DFT results

- MgCoF<sub>4</sub> (I4<sub>1</sub>md), at 600 K: r2SCAN+U a-axis lattice thermal conductivity 4.4 W/(m K), κ<sub>L</sub>,b 4.4 W/(m K), LTC along the c-axis 6.1 W/(m K)
- CdSnSbP (Cc), at 600 K: r2SCAN+rVV10 phononic part of the thermal conductivity 2.7 W/(m K), isotopically pure lattice thermal conductivity 2.7 W/(m K), lattice thermal conductivity of a polycrystal with 100 nm grains 1.5 W/(m K), phonon thermal diffusivity D<sub>ph</sub> 2.0 mm²/s, volumetric heat capacity at constant volume 1.39 MJ/(m³ K), heat-capacity-weighted anharmonic phonon linewidth as a percentage of frequency 2.8